Computed values

crystal	system	functional	remark	result
CaMgSi₂O₆ in non-crystalline form	reaction Mg-O + NH3 → Mg-NH2 + H-O of one molecule with one Mg-O bond, at one 2.01 Å bond picked for a low transition state, with the attacked Mg bonded to 4 O, and the leaving O to 1 Si, 2 Mg and 1 Ca at angles of 87°, 113° and 126° to the bond, with the molecule beside it, before it reacts	r²SCAN+rVV10	a learned potential made the glass; other bonds change too	Bader charge of the attacked Mg 1.71 e; Bader charge of the leaving O -1.62 e; Bader charge of the molecule's N -1.36 e; Bader charge of the transferred H 0.42 e
MgAl₂O₄ in non-crystalline form	reaction Mg-O + HF → Mg-F + H-O of one molecule with one Mg-O bond, at one 2.12 Å bond picked for a low product, with the attacked Mg bonded to 5 O, and the leaving O to 1 Al and 3 Mg at angles of 83°, 88° and 128° to the bond, in the product	r²SCAN+rVV10	a learned potential made the glass; other bonds change too; the molecule falls apart with no barrier; the attacked bond doesn't fully break	Bader charge of the attacked Mg 1.70 e; Bader charge of the leaving O -1.50 e; Bader charge of the molecule's F -0.90 e; Bader charge of the transferred H 0.63 e